DFT results

an optimally tuned hybrid (PBE-based) predicts that MgCdZn₂Se₄ (space group No. 82) has a tuned share of exact exchange at short range of 36.1 % and a spread of the Wannier function that it's tuned on of 2.76 Å².
an optimally tuned hybrid (PBE-based) predicts that HfSe₂S (space group No. 11) has a tuned share of exact exchange at short range of 30.5 % and a spread of the Wannier function that it's tuned on of 2.52 Å².
an optimally tuned hybrid (PBE-based) predicts that In₃SbS₆ (space group No. 11) has a tuned share of exact exchange at short range of 26.1 % and a spread of the Wannier function that it's tuned on of 2.43 Å².
an optimally tuned hybrid (PBE-based) predicts that HgBeTe2 (space group I-42d) has a tuned share of exact exchange at short range of 30.1 % and a spread of the Wannier function that it's tuned on of 4.34 Å².
an optimally tuned hybrid (PBE-based) predicts that GaSiTe (space group No. 166) has a tuned share of exact exchange at short range of 32.1 % and a spread of the Wannier function that it's tuned on of 2.10 Å².
an optimally tuned hybrid (PBE-based) gives Sr₄Hf₃TiO₁₂ (space group No. 2) a tuned share of exact exchange at short range of 27.3 % and a spread of the Wannier function that it's tuned on of 1.25 Å².
an optimally tuned hybrid (PBE-based) predicts that SrPb3S4 (space group Cmmm) has a tuned share of exact exchange at short range of 25.5 % and a spread of the Wannier function that it's tuned on of 3.71 Å².
an optimally tuned hybrid (PBE-based) predicts that AgZn2GaS4 (space group I-42m) has a tuned share of exact exchange at short range of 29.1 % and a spread of the Wannier function that it's tuned on of 2.08 Å².
an optimally tuned hybrid (PBE-based) gives Cu₂GeSe₂S (space group No. 36) a tuned share of exact exchange at short range of 24.9 % and a spread of the Wannier function that it's tuned on of 3.82 Å².
an optimally tuned hybrid (PBE-based) predicts that ZnGa₂S₄ (zinc thiogallate) (space group No. 111) has a tuned share of exact exchange at short range of 29.7 % and a spread of the Wannier function that it's tuned on of 1.99 Å².
an optimally tuned hybrid (PBE-based) predicts that SrZn2P2 (space group P-3m1) has a tuned share of exact exchange at short range of 20.5 % and a spread of the Wannier function that it's tuned on of 3.81 Å².
an optimally tuned hybrid (PBE-based) gives CsBiO2 (space group C2/c) a tuned share of exact exchange at short range of 20.0 % and a spread of the Wannier function that it's tuned on of 1.56 Å².
an optimally tuned hybrid (PBE-based) gives CuInSiS₄ (space group No. 82) a tuned share of exact exchange at short range of 26.4 % and a spread of the Wannier function that it's tuned on of 0.66 Å².
an optimally tuned hybrid (PBE-based) gives Cu₂ZnSiTe₄ (space group No. 82) a tuned share of exact exchange at short range of 31.0 % and a spread of the Wannier function that it's tuned on of 3.13 Å².
an optimally tuned hybrid (PBE-based) predicts that AgInS₂ (silver indium sulfide) (space group No. 33) has a tuned share of exact exchange at short range of 26.5 % and a spread of the Wannier function that it's tuned on of 2.15 Å².
an optimally tuned hybrid (PBE-based) gives ordered Mg₀.₈Cd₀.₂Se (space group No. 156) a tuned share of exact exchange at short range of 38.1 % and a spread of the Wannier function that it's tuned on of 2.86 Å².